According to rev-vdW-DF2, solid Al(thf)Cl3 (molecular crystal, space group P21, hypothetical packing copied from the Ga analogue) (remark: this method missed its lab check on differences between like compounds) has a ΔZPVE (solid → vapor) of -1.9 kJ/mol.
At the rev-vdW-DF2 level, the sublimation Cu4(C3H9O3P)4(O2CCF3)4(s) → Cu4(C3H9O3P)4(O2CCF3)4(g) (C3H9O3P has SMILES COP(OC)OC) (molecular solid with P1̄ symmetry, 2-formula-unit primitive cell, idealized ordered version of a disordered crystal) (remark: this method missed its lab check on differences between like compounds) shows a ΔZPVE (solid → vapor) of -8.3 kJ/mol.
According to rev-vdW-DF2, the sublimation In3(C2H6Sb)3(Me)6(s) → In3(C2H6Sb)3(Me)6(g) (C2H6Sb has SMILES [CH3][Sb-][CH3]) (molecular crystal, SG P21/c, 4 f.u./primitive cell) (remark: this method missed its lab check on differences between like compounds) has a ΔZPVE (solid → vapor) of -7.2 kJ/mol.
According to rev-vdW-DF2, the sublimation of 1/2 mol of solid Nb₂Cl₁₀ to give 1 mol of gaseous NbCl₅ (molecular crystal, SG C2/m, 3 f.u./primitive cell) (remark: this method missed its lab check on differences between like compounds) has a ΔZPVE (solid → vapor) of -2.4 kJ/mol.
According to rev-vdW-DF2, GeI₄(s) (molecular crystal, space group Pa-3, 8 formula units per primitive cell, hypothetical packing copied from the Si analogue) (remark: this method missed its lab check on differences between like compounds) has a ΔZPVE (solid → vapor) of -0.9 kJ/mol.
At the rev-vdW-DF2 level, solid Ga(thf)Cl3 (molecular crystal, space group P21/m, 2 formula units per primitive cell) (remark: this method missed its lab check on differences between like compounds) shows a ΔZPVE (solid → vapor) of -2.1 kJ/mol.
According to rev-vdW-DF2, the sublimation Sb2Cl10(s) → Sb2Cl10(g) (SMILES [Cl][Sb-]1([Cl])([Cl])([Cl])[Cl+][Sb-]([Cl])([Cl])([Cl])([Cl])[Cl+]1) (molecular crystal, SG P21/c, 4 f.u./primitive cell) (remark: this method missed its lab check on differences between like compounds) has a ΔZPVE (solid → vapor) of -1.9 kJ/mol.
According to rev-vdW-DF2, the sublimation Ti2(OiPr)6Cl2(s) → Ti2(OiPr)6Cl2(g) (crystallizing as discrete molecules in P43212, with Z = 4 for the primitive cell) (remark: this method missed its lab check on differences between like compounds) has a ΔZPVE (solid → vapor) of -1.8 kJ/mol.
According to rev-vdW-DF2, solid Co(C6H12N3S2)3 (C6H12N3S2 has SMILES CN(C)C(=S)N=C([S-])N(C)C) (molecular crystal, space group Pca21, 4 formula units per primitive cell) (remark: this method missed its lab check on differences between like compounds) has a ΔZPVE (solid → vapor) of -8.0 kJ/mol.
According to rev-vdW-DF2, the formation of one gas-phase Cu₂C₄H₆O₄ molecule from 2 formula units of solid Cu(OAc) (chain structure, P21/m, Z = 4 (primitive cell)) (remark: this method missed its lab check on differences between like compounds; a free molecule has an imaginary mode) has a ΔZPVE (solid → vapor) of -3.6 kJ/mol.
According to rev-vdW-DF2, the sublimation 1/2 Cu2(C11H23N2O)2(s) → CuC11H23N2O(g) (C11H23N2O has SMILES CC(C)N=C([N-]C(C)C)OC(C)(C)C) (molecular crystal, space group Pbca, Z = 4) (remark: this method missed its lab check on differences between like compounds) has a ΔZPVE (solid → vapor) of -8.2 kJ/mol.
According to rev-vdW-DF2, the solid-to-gas transition of Nb₂I₁₀ (P1̄ molecular crystal with 1 formula unit in the primitive unit cell) (remark: this method missed its lab check on differences between like compounds) has a ΔZPVE (solid → vapor) of -1.4 kJ/mol.
At the rev-vdW-DF2 level, solid C2H4Cl6Si2 (SMILES Cl[Si](Cl)(Cl)CC[Si](Cl)(Cl)Cl) (molecular crystal, SG P21/c, 2 f.u./primitive cell) (remark: this method missed its lab check on differences between like compounds) shows a ΔZPVE (solid → vapor) of -1.6 kJ/mol.
According to rev-vdW-DF2, the solid-to-gas transition of ZnCl₂ (framework structure, space group P21/c, 12 formula units per primitive cell) (remark: this method missed its lab check on differences between like compounds) has a ΔZPVE (solid → vapor) of -2.4 kJ/mol.
At the rev-vdW-DF2 level, bulk crystalline scandium acetylacetonate [Sc(acac)3] (molecular crystal, space group Pbca, 8 formula units per primitive cell, hypothetical packing copied from the V analogue) (remark: this method missed its lab check on differences between like compounds) shows a ΔZPVE (solid → vapor) of -6.4 kJ/mol.
At the rev-vdW-DF2 level, the formation of one gas-phase Hf₂I₈ molecule from 2 formula units of solid HfI₄ (chain structure, C2/c, Z = 4 (primitive cell)) (remark: this method missed its lab check on differences between like compounds) shows a ΔZPVE (solid → vapor) of -1.8 kJ/mol.
According to rev-vdW-DF2, solid In(C9H19N)(C3HF6O)3 (C9H19N has SMILES CC1(C)CCCC(C)(C)N1, C3HF6O has SMILES [O-]C(C(F)(F)F)C(F)(F)F) (molecular crystal, SG P21/c, 4 f.u./primitive cell) (remark: this method missed its lab check on differences between like compounds) has a ΔZPVE (solid → vapor) of -3.4 kJ/mol.
According to rev-vdW-DF2, the sublimation Zn2(C6H12NS2)4(s) → Zn2(C6H12NS2)4(g) (C6H12NS2 has SMILES CCN(C(=S)[S-])C(C)C) (molecular crystal, SG P21/c, 2 f.u./primitive cell) (remark: this method missed its lab check on differences between like compounds) has a ΔZPVE (solid → vapor) of -2.1 kJ/mol.
According to rev-vdW-DF2, SiBr₄(s) (molecular crystal, SG P21/c, 4 f.u./primitive cell) (remark: this method missed its lab check on differences between like compounds) has a ΔZPVE (solid → vapor) of -1.2 kJ/mol.
At the rev-vdW-DF2 level, the sublimation 1/2 Ti2(OiPr)4Cl4(s) → TiC6Cl2H14O2(g) (molecular crystal, space group P21/c, 2 formula units per primitive cell) (remark: this method missed its lab check on differences between like compounds) shows a ΔZPVE (solid → vapor) of -5.5 kJ/mol.
At the rev-vdW-DF2 level, solid Zn(C9H16NO2)2 (C9H16NO2 has SMILES COCCCN=C(C)C=C(C)[O-]) (molecular crystal, SG P2/c, 2 f.u./primitive cell) (remark: this method missed its lab check on differences between like compounds) shows a ΔZPVE (solid → vapor) of -7.0 kJ/mol.
According to rev-vdW-DF2, the sublimation 1/2 Al2(C7H10F6NO2)2(Me)4(s) → AlC9F6H16NO2(g) (C7H10F6NO2 has SMILES COCCNCC([O-])(C(F)(F)F)C(F)(F)F) (molecular crystal, sp. gr. P21/c, Z(primitive) = 2, assumed isotypic with the In analogue) (remark: this method missed its lab check on differences between like compounds) has a ΔZPVE (solid → vapor) of -7.6 kJ/mol.
At the rev-vdW-DF2 level, the solid-to-gas transition of Ta₄Cl₁₆F₄ (I4̄ molecular crystal with 1 formula unit in the primitive unit cell) (remark: this method missed its lab check on differences between like compounds) shows a ΔZPVE (solid → vapor) of -2.6 kJ/mol.
According to rev-vdW-DF2, Si₂I₆(s) (orthorhombic molecular crystal, Pnma (No. 62), Z = 4) (remark: this method missed its lab check on differences between like compounds) has a ΔZPVE (solid → vapor) of -1.1 kJ/mol.
At the rev-vdW-DF2 level, solid Al(C2H6Te)Br3 (C2H6Te has SMILES C[Te]C) (molecular crystal, space group Pbcm, 4 formula units per primitive cell) (remark: this method missed its lab check on differences between like compounds) shows a ΔZPVE (solid → vapor) of -2.7 kJ/mol.
At the rev-vdW-DF2 level, the sublimation of 1/2 mol of solid Mo₂Cl₁₀ to give 1 mol of gaseous MoCl₅ (orthorhombic molecular crystal, Pnma (No. 62), Z = 4) (remark: this method missed its lab check on differences between like compounds; the crystal's electronic state is unsure) shows a ΔZPVE (solid → vapor) of -2.5 kJ/mol.
At the rev-vdW-DF2 level, Cr(C₆H₆)₂(s) (molecular crystal, space group Pa-3, 4 formula units per primitive cell) (remark: this method missed its lab check on differences between like compounds) shows a ΔZPVE (solid → vapor) of -2.1 kJ/mol.
According to rev-vdW-DF2, Re(C₅H₅)(CO)₃(s) (molecular crystal, sp. gr. P21/c, Z(primitive) = 4, assumed isotypic with the Mn analogue) (remark: this method missed its lab check on differences between like compounds) has a ΔZPVE (solid → vapor) of -3.4 kJ/mol.
At the rev-vdW-DF2 level, the sublimation Zr2(NMe2)8(s) → Zr2(NMe2)8(g) (molecular crystal, sp. gr. C2/c, Z(primitive) = 2, assumed isotypic with the Hf analogue) (remark: this method missed its lab check on differences between like compounds) shows a ΔZPVE (solid → vapor) of -2.3 kJ/mol.
At the rev-vdW-DF2 level, the sublimation Rh2(C11H19N2)4(s) → Rh2(C11H19N2)4(g) (C11H19N2 has SMILES CC(C)(C)c1cc(C(C)(C)C)[n-]n1) (molecular crystal, SG C2/c, 2 f.u./primitive cell) (remark: this method missed its lab check on differences between like compounds) shows a ΔZPVE (solid → vapor) of -1.9 kJ/mol.
At the rev-vdW-DF2 level, Fe(C₅H₅)₂(s) (molecular crystal, SG P21/c, 2 f.u./primitive cell) (remark: this method missed its lab check on differences between like compounds) shows a ΔZPVE (solid → vapor) of -3.0 kJ/mol.
At the rev-vdW-DF2 level, bulk crystalline copper acetylacetonate [Cu(acac)2] (molecular crystal, SG P21/c, 2 f.u./primitive cell) (remark: this method missed its lab check on differences between like compounds) shows a ΔZPVE (solid → vapor) of -3.6 kJ/mol.